Computed values

At the PBEsol+SOC + Landauer transport level, a Σ5 (001) coincidence-site-lattice twist boundary decorated with silicon in body-centred cubic tungsten (occupying W lattice sites, 1.99 solutes per nm²) (remark: the same calculation in r2SCAN missed its lab check on pure metals' clean boundaries; may not be converged) shows a specific resistance added to the clean boundary's of -0.32 fΩ m², a specific resistance of 1.93 fΩ m², a mean electron reflection probability of 61.2 % and a Landauer conductance per area of 0.3165 ×10¹⁵ S/m².
According to DFT-LDA, wurtzite GaN co-doped with Be (4.17% of cation sites) and Hf (4.17% of cation sites) (σ = 0, monodomain, single SQS configuration, Ga44Be2Hf2N48) (remark: the same calculation in r2SCAN+rVV10 missed its lab check) has a piezoelectric constant d33 of 3.1 pm/V, a piezoelectric constant d31 of -1.6 pm/V, a piezoelectric constant d15 of -3.3 pm/V and a piezoelectric constant d33,f of a clamped film (along c) of 2.26 pm/V.
According to r²SCAN, the substitutional-interstitial Al-H pair (Al on the Mo site) in molybdenum (Mo) (space group Im-3m) (separated by 1.81 Å, 2 host atoms adjacent to both, 3 Mo around H, 108-site supercell) (remark: not checked against measurements) has a binding energy (positive if they attract) of 0.037 eV.
According to HSE06 ΔSCF on r2SCAN+rVV10 geometries, a surface Si atom (bonded to Si, and to 3 O of the adsorbate; 1.7 Å below the adsorbate-free surface's top heavy atom) beside reacted RuO4 (split into ClO2Ru (with Cl from the slab, on Si) and 2 × O (on Si)) on Si(111), with one Cl on each top Si atom (coverage 0.87 per nm²) (remark: its lab check passed, but had no case like this; other products may be lower) has a core-level Si 2p3/2 binding energy (from the vacuum level of the adsorbate-free surface, calibrated to one measured line) of 106.78 eV and a core-level Si 2p3/2 binding-energy shift (relative to the substrate's own line) of 1.55 eV.
According to r²SCAN, Mo vacancy in MoSi2 (space group I4/mmm) (remark: not checked against measurements; a lower path may exist; uses lower magnetic states in which it wasn't relaxed) has a migration volume (in the basal plane) of 4.9 Å³, a Vineyard attempt frequency (in the basal plane) of 470 THz and a magnitude of the saddle's imaginary frequency (in the basal plane) of 4.3 THz.
According to a mean-field microkinetic model on optB88-vdW//rev-vdW-DF2 (worse than guessing on published processes), thermal ALD of TiSi2 on Si-terminated C54-TiSi2(111) from TiCpCl3, then Si2Cl6, then H2 (doses: 10 Pa for 2 s then 100 Pa for 10 s then 100 Pa for 10 s, with 5 s purges) (remark: this model missed its lab check; the model has no sink for the precursor's carbon, so any that stays limits growth; saturation is unsure, as dense layers rebuild the surface; no growth of TiSi2, with solid SiC favoured; that may be false, as this functional puts deposition too far uphill) has a net Si growth per cycle (300 °C) of 0.0086 atoms/nm² and a net Ti growth per cycle (300 °C) of 0.00 atoms/nm².
According to harmonic transition-state theory on r2SCAN+rVV10//rev-vdW-DF2, the Rh(CH2CHCH2)(CO)2* → Rh(CH2CHCH2)(CO)* + CO* step on MnP-type RhSi(011) (setting b < a < c) with Si termination and 12.6 Si atoms nm⁻² of precoverage (slab area 1.58 × 10⁻¹⁴ cm² per cell) (remark: the same calculation in rev-vdW-DF2 missed its lab check on clean surfaces' barriers; an adsorbed state may be short-lived; the barrier may be too high, as the path starts above the reactants' lowest state; the search may have missed a lower arrangement of the layer; may be too fast, as any rise to the separated fragments isn't counted) has a log10 of the forward rate constant in s⁻¹ (200 °C) of 3.0, a log10 of the forward rate constant in s⁻¹ (300 °C) of 4.6 and a log10 of the forward rate constant in s⁻¹ (400 °C) of 5.7.
At the DD-PBE0 on HSE06 geometries level, the Ti-C pair (Ti(Si)–C(i)) in 4H-silicon carbide (4H polytype, charge -1, spin 1/2, on the quasi-cubic site of Si, about Cs symmetry, nucleus: C with 1 C at 1.38 Å, 1 Si at 1.71 Å and 1 Ti at 1.91 Å, part of the defect and with the most spin) shows an isotropic ¹³C hyperfine coupling a of 37.4 MHz, an axial ¹³C hyperfine coupling b (A∥ = a + 2b) of 43.4 MHz and a net spin on the atom (in its Voronoi cell) of 0.460 electrons.
At the r²SCAN level, Si-terminated CoSi2(111)/Ru(0001) coincidence interface with Mn on the Co site (Co site, d = 1.4 Å from interface, 0.86 nm²/solute atom, surface cells 7:13, twist θ = 5.2°, ε(Ru) = 2% and 2%) (remark: not checked against measurements; an idealized interface, with no sites tried inside the Ru) shows a segregation energy from a substitutional site in bulk CoSi2 (negative if bound) of -0.57 eV.
At the binary-encounter-Bethe (BEB) theory on G0W0 levels//ωB97X-D3(BJ) level, gaseous Y(NH2)(OiPr)2 (name: amidodiisopropoxoyttrium) (remark: not checked against measurements) shows a total electron-impact ionization cross section at 10 eV of 0.304 Å², a total electron-impact ionization cross section at 12 eV of 1.49 Å², a total electron-impact ionization cross section at 15 eV of 4.48 Å², a total electron-impact ionization cross section at 20 eV of 10.9 Å², a total electron-impact ionization cross section at 30 eV of 20.0 Å² and a total electron-impact ionization cross section at 50 eV of 27.6 Å².
At the DD-PBE0 + transition-state theory with r2SCAN prefactors level, interstitial O in amorphous Ga-Zn oxide (Ga:Zn = 1:2) (mean over sites) (remark: a learned potential made the glass; not checked against measurements; it may sooner change its charge at some sites; a lower hop is often missed) shows a log10 of the lowest-barrier hop's rate per second (charge -2, the spare oxide ion moves on, at 100 °C) of 1.5, a log10 of the lowest-barrier hop's rate per second (charge -2, the spare oxide ion moves on, at 250 °C) of 4.8 and a log10 of the lowest-barrier hop's rate per second (charge -2, the spare oxide ion moves on, at 400 °C) of 6.7.
At the DD-PBE0 on HSE06 geometries level, the Ag-Si pair (Ag(Zn)–Si(Zn)) in B4 zinc oxide (charge +2, spin 1/2, about C1 symmetry, nucleus: Zn with 4 O at 1.94 to 2.13 Å, 3.39 Å from the atom with the most spin) shows a quadrupole coupling eQVzz/h of ⁶⁷Zn of 21.6 MHz and a net spin on the atom (in its Voronoi cell) of 0.004 electrons.